Simulation summary

Formula, System, Functional, Remark, Zn 1s XPS binding energy shift (initial-state approximation) referenced to the mean of all Zn sites in the defect-free film [eV], Initial-state Zn 1s core-level binding energy shift relative to the same atom in the defect-free structure [eV]
amorphous InGaZnO4 (cooled at 3 K/ps), "Zn atom (bonded to 4 O; to 5 O without the defect; 3.92 Å from the defect) at interstitial H (charge -1; as a hydroxyl; nearest metals Ga at 2.3 Å, Zn at 2.5 Å, Zn at 2.6 Å, In at 3.0 Å and Zn at 3.1 Å)", r2SCAN meta-GGA, "not checked against measurements; a learned potential made the glass; it may ionize in a larger cell; metals trap two of the electrons, and in HSE06 such forms are almost never as stable as charge +1; without the cell's charged background, about 0.2 eV higher per unit of positive charge; with the core hole its sign may differ", 0.09, 0.36
amorphous indium-zinc oxide (1:5 In:Zn), "Zn atom (bonded to 4 O; 3.99 Å from the defect) (the lower in shift of 2 such) at interstitial H (charge -1; as H on metal; nearest metals Zn at 1.6 Å, Zn at 1.7 Å, Zn at 2.7 Å, Zn at 2.7 Å and Zn at 2.8 Å)", r2SCAN meta-GGA, "not checked against measurements; a learned potential made the glass; usually not the lowest form at this charge; without the cell's charged background, about 0.2 eV higher per unit of positive charge; with the core hole its sign may differ", 0.15, -0.17
amorphous In-Ga-Zn-O (In:Ga:Zn = 1:1:2), "Zn atom (bonded to 4 O; 3.94 Å from the defect) at interstitial H (charge -1; as a hydroxyl; nearest metals Ga at 2.5 Å, Zn at 2.8 Å, In at 2.9 Å, Ga at 3.0 Å and Zn at 3.3 Å)", r2SCAN meta-GGA, "not checked against measurements; a learned potential made the glass; metals trap two of the electrons, and in HSE06 such forms are almost never as stable as charge +1; includes a lasting rearrangement of the glass; without the cell's charged background, about 0.2 eV higher per unit of positive charge; with the core hole its sign may differ", 0.30, 0.07
amorphous In-Ga-Zn-O (In:Ga:Zn = 1:1:4), "Zn atom (bonded to 4 O; 3.62 Å from the defect) at interstitial H (charge -1; as H on metal; nearest metals Zn at 1.7 Å, In at 2.0 Å, Zn at 2.4 Å, Zn at 3.1 Å and Ga at 3.3 Å)", r2SCAN meta-GGA, "not checked against measurements; a learned potential made the glass; usually not the lowest form at this charge; without the cell's charged background, about 0.2 eV higher per unit of positive charge; with the core hole its sign may differ", 0.33, 0.14
amorphous In-Ga-Zn oxide (In:Ga:Zn = 3:1:2), "Zn atom (bonded to 4 O; 2.99 Å from the defect) at interstitial H (charge -1; as a hydroxyl; nearest metals Zn at 2.3 Å, Zn at 2.5 Å, In at 2.8 Å, In at 2.8 Å and Zn at 2.9 Å)", r2SCAN meta-GGA, "not checked against measurements; a learned potential made the glass; it may ionize in a larger cell; metals trap two of the electrons, and in HSE06 such forms are almost never as stable as charge +1; without the cell's charged background, about 0.2 eV higher per unit of positive charge; with the core hole its sign may differ", -0.18, 0.08
amorphous gallium-zinc oxide (1:5 Ga:Zn), "Zn atom (bonded to 4 O; 2.37 Å from the defect) at an O vacancy (charge 0; the missing O was bonded to 4 Zn; nearest metals Zn at 1.5 Å, Zn at 1.6 Å, Zn at 2.3 Å, Zn at 2.4 Å and Zn at 3.6 Å)", r2SCAN meta-GGA, not checked against measurements; a learned potential made the glass; with the core hole its sign may differ, 0.15, -0.08
amorphous gallium-zinc oxide (1:2 Ga:Zn), "Zn atom (bonded to 4 O; 2.50 Å from the defect) at interstitial H (charge -1; as a hydroxyl; nearest metals Ga at 2.4 Å, Zn at 2.5 Å, Zn at 2.5 Å, Zn at 2.6 Å and Zn at 3.0 Å)", r2SCAN meta-GGA, "not checked against measurements; a learned potential made the glass; it may ionize in a larger cell; metals trap two of the electrons, and in HSE06 such forms are almost never as stable as charge +1; without the cell's charged background, about 0.2 eV higher per unit of positive charge; with the core hole its sign may differ", -0.02, 0.11
amorphous In-Zn oxide (In:Zn = 1:3), "Zn atom (bonded to 4 O; 2.35 Å from the defect) at interstitial H (charge -1; as a hydroxyl; nearest metals Zn at 2.2 Å, Zn at 2.4 Å, Zn at 2.4 Å, Zn at 2.4 Å and Zn at 2.4 Å)", r2SCAN meta-GGA, "not checked against measurements; a learned potential made the glass; it may ionize in a larger cell; metals trap two of the electrons, and in HSE06 such forms are almost never as stable as charge +1; without the cell's charged background, about 0.2 eV higher per unit of positive charge; with the core hole its sign may differ", 0.52, 0.19